1. hexagonal La2O3(0001), clean at the outset, after O→Br exchange of 3.3 O per nm² with 2 Br per O removed, periodic surface cell, 1.20 nm² in area: r2SCAN+rVV10 (remark: a rebuilt layer, which a real surface needn't reach) E_VBM − E_vac for the upper half of the slab -7.61 eV, conduction band minimum of the slab's upper half relative to vacuum -3.86 eV
2. bare InP(110), etch step *In + *PH2 + HF(g) → *In-F + PH3(g) (HF turning PH2 into PH3; once the site has reacted with 2 HF), 1.47 nm² cell: r2SCAN+rVV10 (remark: not checked against measurements; a higher saddle may lie on the way; the saddle covers only a later part of the step; the saddle covers only part of the step) reverse activation energy relative to the adsorbed products 0.60 eV
3. clean Ir(111), C atom (bonded to H and 2 C; one of 2 alike) of intact adsorbed (1,5-cyclooctadiene)(ethylcyclopentadienyl)iridium, adsorbate coverage of 0.63 per nm²: r2SCAN on r2SCAN+rVV10 geometries (remark: partly dissociated, with a bond stretched by over 18%) initial-state Bader charge of C (no core hole) -0.02 e, range of initial-state C 1s core-level shifts among like atoms (max − min) 0.20 eV
4. gaseous FeCl(CO)3, name: tricarbonylchloroiron: CCSD(T)//ωB97X-D3(BJ) (remark: not checked against measurements; spin-contaminated) vertical detachment energy (VDE) of the anion 3.09 eV
5. ferroelectric orthorhombic HfO2, pair made of N incorporated on the O sublattice and N incorporated on the O sublattice, charge -1, spin 1/2, on the O site with 3 Hf at a mean 2.10 Å and the O site with 4 Hf at a mean 2.18 Å, about C1 symmetry, nucleus: O with 3 Hf at 2.02 to 2.16 Å, 2.71 Å from the atom with the most spin: r2SCAN on HSE06 geometries (remark: this charge is never the stable one; the electron may be partly the host's own; in a test radical the isotropic part was over 25% off the all-electron value) isotropic ¹⁷O HFCC -10.6 MHz, ¹⁷O dipolar hyperfine coupling T (A∥ = a_iso + 2T) -5.68 MHz
6. (O2)_i in a-In2O3: r²SCAN (remark: a learned potential made the glass; not checked against measurements; it may sooner change its charge at most sites; a lower hop is often missed; one hop doesn't show how mobile it is; the sites that gave a value needn't be typical) standard deviation across sites next to voids of the minimum single-jump diffusion barrier of O2 (q = 0) 1.04 eV
7. Mo (Im-3m), ordered alloy with Ru on 1 of 16 Mo sites, neutral Mo15Ru cell of symmetry Pm-3m, in tension along [100], other stresses relaxed: r²SCAN deformation energy ΔE at 12.5% strain in tension 208.3 meV per atom, deformation energy ΔE at 13.8% strain in tension 239.4 meV per atom, deformation energy ΔE at 15% strain in tension 268.9 meV per atom
8. Ru (P63/mmc, hexagonal), Mn_Ru + H_i defect complex, 96-site cell, d_pair = 4.48 Å, 1 host neighbor in common, CN(H–Ru) = 6: r²SCAN (remark: not checked against measurements; the functionals find different magnetic states; this functional magnetizes the host in some of these cells, perhaps spuriously) binding energy (positive for attraction) -0.005 eV
9. α-cristobalite SiO2(101) surface with 4.9 single silanol groups per nm², band of the antisymmetric C-H stretch of CH2 bonded to two C (mixed with the antisymmetric C-H stretch of CH3 bonded to C; antisymmetric C-H stretch of CH2 bonded to C and Si; one mode per cell) at the reacting site after the step O-H* + Si(nPr)(OMe)3 → O-Si(nPr)(OMe)2* + MeOH, computational cell 1.6 nm² in area: r2SCAN+rVV10 (remark: not checked against measurements; the product may have lower forms) out-of-plane IR intensity per cell 2.2 km/mol
10. CdI2-type HfS2, Ti incorporated on the Hf sublattice: HSE06 (remark: this method missed its lab check) maximum stable charge state 0.00 e, minimum stable charge state -1 e
11. wurtzite GaN, pair made of Be incorporated on the Ga sublattice and Fe incorporated on the Ga sublattice, lowest-energy configuration for each charge state: HSE06 (remark: not checked against measurements) change in defect formation energy at -1.5% volumetric strain under hydrostatic deformation, charge state +1, Fermi level at the VBM -107 meV, formation enthalpy change of the defect in charge state +1 with -2% equibiaxial strain in the (001) plane, Fermi energy at the valence-band edge -324 meV, strain-induced shift in formation energy for the lowest-energy defect orientation, uniaxial stress along [100], -1% strain, q = +1, E_F = E_VBM -42 meV
12. dimerized Si(100) slab (2×1 reconstruction, one terminal H per dimer atom), band of the bend of SiH bonded to three Si (10 modes per cell) at the reacting site before the step Si-H* + Hf(MeCp)2Me(OMe) → Si-Hf(MeCp)2(OMe)* + CH4, computational cell 1.2 nm² in area: rev-vdW-DF2 (remark: not checked against measurements) out-of-plane IR intensity per cell 1.0 km/mol
13. oxidative attack of aqueous H2O2, accompanied by the F⁻ ion, on the Ge–Si bond of the SiGe model cluster GeH(SiH3)2-SiH3, explicit solvation +3 H2O, 1 M etchant, components pre-bound, alternative to the lowest path located, stepwise oxidation: r2SCAN-D4/SMD//B3LYP-D4 (remark: this method missed its lab check; rough, as a constrained structure stands in for a saddle; ωB97M-V's barriers for Ge and SiGe are far above those from measured etch rates) Gibbs free energy barrier at 25 °C (largest rise from the reactants or any preceding minimum) 59.8 kJ/mol
14. C at the Mo(110)/β-Si3N4(0001) coincidence interface, one solute atom per 1.05 nm², with Si3N4 strained 3.6% and 1.5% to fit a 15:2 surface-cell match at 19.5° rotation: r²SCAN (remark: not checked against measurements; an idealized interface, with no sites tried inside the Si3N4; a lower structure may exist; the fracture surfaces are metastable; the parted face has a broken bond, near which the guest sits; includes a transfer of charge that parted faces wouldn't have) E_seg^FS, interstitial solute from bulk Mo to the Si3N4 fracture surface (negative = bound) -1.19 eV
15. Ni(Me-amd)2 adsorbed on Al/Ni-terminated NiAl(110) precovered with 11.0 H per nm², 1.64 nm² cell, Me-amd: N,N'-dimethylacetamidinate: rev-vdW-DF2 shortest bond from adsorbate Ni to surface Ni 2.51 Å, shortest Ni–Al bond length between adsorbate and surface 2.53 Å, shortest N–Al bond length between adsorbate and surface 1.99 Å, longest Ni–N bond in the adsorbed species 1.95 Å, longest C–N bond in the adsorbed species 1.48 Å, intramolecular C–C bond length of the adsorbed species 1.51 Å
16. protolytic elimination of HCl from MoCl2F3 + HF to form MoClF4 in the gas phase: r2SCAN-D4//ωB97X-D3(BJ) (remark: the same calculation in ωB97M-V missed its lab check on activation energies; the saddle lies below the separated products) activation enthalpy ΔH‡ at 298 K for the doublet pathway from isolated reactants -20.3 kJ/mol